HSE06-D3(BJ)//r²SCAN+rVV10 gives the etch reaction ScF3(s) + 2 H2O(g) → ScF(OH)2(g) + 2 HF(g) of bulk ScF3 (Pm-3m) (remark: only r2SCAN+rVV10 has a lab check's verdict) an overall reaction energy per atom removed of 4.86 eV.
ωB97M-V//r²SCAN+rVV10 gives the reaction Hf* + 4 F* + NH3(g) → Hf vacancy + HfF3(NH2)(g) + HF(g) at a top Hf atom (originally bonded to 6 F; already out on the surface, 6.3 Å from its lattice site) on fluorinated (-111) surface of monoclinic HfO2 with 18.3 F atoms per nm² (reconstructed surface, 1.31 nm² cell) (remark: r2SCAN+rVV10 missed its lab check on which materials etch; the surface has many rebuilt forms, and lower ones may exist; the surface is metastable, as it has a lower form) an overall reaction energy per atom removed of 3.73 eV.
RPBE//r²SCAN+rVV10 gives the reaction Hf* + 4 F* + 3 CH4(g) → Hf vacancy + HfF(CH3)3(g) + 3 HF(g) at a top Hf atom (originally bonded to 6 F) on (-111) HfF4 (surface area of 1.78 nm² per cell) (remark: r2SCAN+rVV10 missed its lab check on which materials etch) an overall reaction energy per atom removed of 8.17 eV.
rev-vdW-DF2//r²SCAN+rVV10 predicts that the reaction Mn* + 2 Cl* + 2 N2H4(g) → Mn vacancy + MnCl2(N2H4)2(g) at a top Mn atom (originally bonded to 5 Cl) on MnCl2(10-14) (1.58 nm² cell) (remark: not checked against measurements) has an overall reaction energy per atom removed of 0.17 eV.
RPBE//r²SCAN+rVV10 gives the etch reaction AlF3(s) + 3 Htfac(g) → Al(tfac)3(g) + 3 HF(g) (tfac = trifluoroacetylacetonate) of AlF3 (bulk) (R-3c) (remark: only r2SCAN+rVV10 has a lab check's verdict) an overall reaction energy per atom removed of 1.56 eV.
HSE06-D3(BJ)//r²SCAN+rVV10 predicts that the reaction Zr* + 4 F* + SiH4(g) → Zr vacancy + ZrHF3(g) + SiH3F(g) at a top Zr atom (originally bonded to 6 F) on β-ZrF4 (-111) surface (surface area of 1.80 nm² per cell) (remark: r2SCAN+rVV10 missed its lab check on which materials etch) has an overall reaction energy per atom removed of 3.48 eV.
rev-vdW-DF2//r²SCAN+rVV10 gives the reaction Ga* + 3 F* + CH3OH(g) → GaF2(OCH3)(g) + HF(g) at the added Ga atom (originally bonded to 6 F) on GaF3(01-12) with an extra GaF3 formula unit (surface area of 2.01 nm² per cell) (remark: r2SCAN+rVV10 missed its lab check on which materials etch) an overall reaction energy per atom removed of 2.33 eV.
RPBE//r²SCAN+rVV10 gives the etch reaction NiF2(s) + 2 pyridine(g) → NiF2(py)2(g) (py = pyridine) of NiF2 (bulk) (P42/mnm) (remark: only r2SCAN+rVV10 has a lab check's verdict; a structure isn't fully relaxed; another spin state is close in energy) an overall reaction energy per atom removed of -0.42 eV.